{"compound": "SnGeO₄", "space_group": "Cmmm, No. 65", "system": "(001) in-plane biaxial strain of +3%, no out-of-plane cell relaxation", "method": "rigid-ion Morse (force field)", "E_strained − E_unstrained [meV per atom]": 31.05, "avg. in-plane stress (+ = tension) [GPa]": 14.32}
{"compound": "yttrium oxide iodide", "space_group": "P4/nmm, No. 129", "method": "PBE", "CBM effective mass [m₀]": 1.58}
{"compound": "ZnHgCdS₃", "space_group": "P3m1, No. 156", "system": "biaxially strained by -3.6% in the (0001) plane", "method": "Stillinger-Weber (force field)", "E_strained − E_unstrained [meV per atom]": 26.59, "avg. in-plane stress (+ = tension) [GPa]": -4.986}
{"compound": "Sn₄C₃Ge", "space_group": "P3m1, No. 156", "system": "uniaxially strained by +1% along [11̄00]", "method": "LDA", "N(E) within ~0.2 eV of EF [states/eV per atom]": 0.208}
{"compound": "Zn₂Sn₃S₅", "space_group": "I4/mmm, No. 139", "method": "SevenNet-l3i5 (machine-learned potential)", "E_f [eV per atom]": -0.4}
{"compound": "Al₃N₂Sb", "space_group": "P3m1, No. 156", "method": "SevenNet-l3i5 (machine-learned potential)", "E_f [eV per atom]": -0.7}
{"compound": "MoNbN₂", "space_group": "P3̄m1, No. 164", "system": "biaxially strained by -0.8% in the (0001) plane", "method": "PBE", "length of lattice vector a [Å]": 2.873, "c-axis lattice parameter [Å]": 5.789, "theoretical density [g/cm^3]": 8.706, "⟨dNN⟩ [Å]": 2.192, "min. Mo–1NN distance [Å]": 2.183, "distance from molybdenum to the furthest atom in its first coordination sphere [Å]": 2.183}
{"compound": "CoPtNi2", "space_group": "Pmmm", "method": "r2SCAN+rVV10", "magnetization M [Bohr magnetons per atom]": 1.0}
{"compound": "NiTi₂TaSi₄", "space_group": "Pm, No. 6", "method": "PBEsol", "remark": "doubtful: the average over energy may be far from the value at the Fermi level itself, and can even change the other way", "N(E) within ~0.2 eV of EF [states/eV per atom]": 0.510}
{"compound": "GaFe₂InO₆", "space_group": "P3̄m1, No. 164", "system": "biaxially strained by -0.75% in the (101̄0) plane", "method": "MACE-MPA-0 (machine-learned potential)", "cell volume per atom [Å³/atom]": 12}
{"compound": "Cs3As", "space_group": "Fm-3m", "system": "at 2 GPa", "method": "PBEsol", "length of lattice vector a [Å]": 8.380, "theoretical density [g/cm^3]": 5.347, "⟨dNN⟩ [Å]": 3.628, "⟨dNN⟩ (As site, 8-fold coordination) [Å]": 3.628}
{"compound": "Sn₂GeSi₅", "space_group": "Cmm2, No. 35", "method": "HSE06", "calculated lowest direct band-gap energy E_dir [eV]": 0.713}
{"compound": "Sn₄Ir₃Fe", "space_group": "R3, No. 146", "system": "biaxially strained by +2.4% in the (0001) plane", "method": "MACE-MPA-0 (machine-learned potential)", "remark": "not the ground state", "E_strained − E_unstrained [meV per atom]": 1.979, "avg. in-plane stress (+ = tension) [GPa]": 1.024}
{"compound": "Mo₂ZrHfO₈", "space_group": "C222, No. 21", "method": "SCAN", "N(E) within ~0.4 eV of EF [states/eV per atom]": 0.235, "spin polarization near EF [%]": 93.84, "largest local spin magnetic moment μ_spin [μ_B]": 1.781}
{"compound": "Hf₂CaO₅", "space_group": "Cmcm, No. 63", "system": "(001) in-plane biaxial strain of +1.5%, no out-of-plane cell relaxation", "method": "LDA", "remark": "doubtful", "hole eff. mass (directional harmonic avg.) [m₀]": 1.416}
{"compound": "NiAs-type titanium monosulphide", "system": "(0001) in-plane biaxial strain of +2.25%, no out-of-plane cell relaxation", "method": "LDA", "⟨dNN⟩ [Å]": 2.460, "min. Ti–1NN distance [Å]": 2.460, "distance from titanium to the furthest atom in its first coordination sphere [Å]": 2.460}